Calculated properties

compound  space group  case  theory  remark  result  measured
In3ScO6  R-3  at the lattice parameters of Y3ScO6  r2SCAN+D3(BJ)  -  low-frequency dielectric constant 17.6  -
Ca2MgTe3  P-3m1  -  PBEsol+D3(BJ)  -  formation energy -1.46 eV atom⁻¹  -
Ca10CuAg  I4/mmm  -1.2% equibiaxial strain in (110)  PET-OMat-S (machine-learned potential)  -  volume 35.2 A^3/atom  -
Hf2ZrTaN4  Pmm2  -  r2SCAN+SOC  -  calculated band gap E_g 0.00 eV  -
B5P3AsSb  R3m  +5.4% shear strain between [1-100] and [0001]  PET-OMat-S (machine-learned potential)  without LO-TO splitting  highest-frequency Γ mode without LO–TO splitting 781 cm-1  -
NaIn2GaI4  P2/m  -1.5% uniaxial strain parallel to [001]  r2SCAN  -  volume 38.5 A^3/atom  -
silver cyanide (AgCN)  P6mm  -  MS-PBEl  -  electron effective mass m* 0.34 mₑ  -
CuAl2SbSe2  I-4m2  -  HSE06  -  calculated band gap E_g 1.13 eV  -
BeSe2  Pa-3  -  r2SCAN+D3(BJ)-ATM  -  lowest zone-centre optic mode frequency (negative when imaginary) 122.1 cm-1; extraordinary minus ordinary refractive index 0.000  -
W2Ti2CuAl3  P4mm  -  rMS-RPBEl  -  density of states N(E) averaged over approximately E_F ± 0.2 eV 0.913 states/eV per atom  -
Ba2TcH7  Cm  +6.75% shear strain between [001] and [010]  HSE06  -  calculated minimum direct energy gap 2.864 eV; strain energy E_s 1.835 meV per atom; shear stress 0.603 GPa  -
Al2NP  R3m  -  PET-OMat-S (machine-learned potential)  -  bulk modulus K 109 GPa  -
Hf7Ir  I4/mmm  -  PET-OMat-S (machine-learned potential)  -  lowest zone-centre optic mode frequency (negative when imaginary) 44.75 cm-1  -
TaW3C2N2  P3m1  -  PET-OMAD-S (machine-learned potential)  without LO-TO splitting  highest-frequency Γ mode without LO–TO splitting 694 cm-1  -
Pb3Ge2S3Se2  R3m  -  PBEsol  -  formation energy -0.42 eV atom⁻¹  -
Fr2KSbH2F4  I4/mmm  -  HSE06  -  calculated minimum direct energy gap 2.982 eV; m_h* (harmonic average over directions) 1.077 mₑ; modulus of rigidity (Hill average) 13.05 GPa; Young's modulus (Voigt–Reuss–Hill average) 33.09 GPa; elastic modulus C11 45.87 GPa; elastic modulus C12 23.06 GPa  -
NbNi  P4/mmm  -  PBEsol  -  density of states N(E) averaged over approximately E_F ± 0.2 eV 0.914 states/eV per atom; mean Fermi speed 4.499 10⁵ m/s; modulus of rigidity (Hill average) 55.01 GPa; Young's modulus (Voigt–Reuss–Hill average) 151.8 GPa; elastic modulus C11 321.9 GPa; elastic modulus C12 142.2 GPa  NbNi (amorphous): Young's modulus 129.4 GPa
Y3PdAg2  P4/mmm  under 1.5 GPa pressure  HSE06  -  volume 22.9 A^3/atom  -
Zr4CuZn  P4/mmm  -  MACE-MPA-0 (machine-learned potential)  -  elastic modulus C44 68.16 GPa; Poisson's ratio ν_H in the Hill approximation 0.338; polycrystalline longitudinal elastic wave velocity v_l 4.728 km s⁻¹; v_t (polycrystal) 2.341 km s⁻¹; Debye temperature from elastic constants 288.4 K  -
ordered CaAuAs0.75P0.25  Cm  -  r2SCAN  doubtful  bulk modulus K 71 GPa  -
CsMgAuTe2  Cmme  -  AM05  doubtful  m_h* (harmonic average over directions) 0.850 mₑ  -
ScZrNi2  Amm2  -  vdW-DF-cx  -  volume 16.1 A^3/atom  -
BaAu2Si  Pmmn  -  HSE06  without LO-TO splitting  highest-frequency Γ mode without LO–TO splitting 297 cm-1  -
ordered In0.2Al0.8Sb  I-4m2  -  r2SCAN+D3(BJ)  -  electron effective mass m* 0.30 mₑ  -